First-principles data

Within r2SCAN, Ti substituting for Si at the coincidence interface of C54 TiSi2(001) with Si-terminated 3C-SiC(111) (most stable site, one antisite atom per 0.59 nm², matched at 3:7 surface cells, rotated by 10.7°, SiC strained by 1.6% and 1%, with a the shortest axis and c the longest) (remark: an idealized interface, with no sites tried inside the SiC) is found to have a nearest-neighbor Ti-Si distance from the antisite atom of 2.51 Å, a shortest Ti-Ti bond length at the antisite atom of 2.84 Å, a nearest-neighbor Ti-C distance from the antisite atom of 3.05 Å, a Bader charge of the Ti antisite of 1.21 e, a Ti-antisite magnetic moment (Hirshfeld) of 0.00 Bohr magnetons and a Voronoi-partitioned volume per atom for the Ti antisite atom of 15.4 Å3.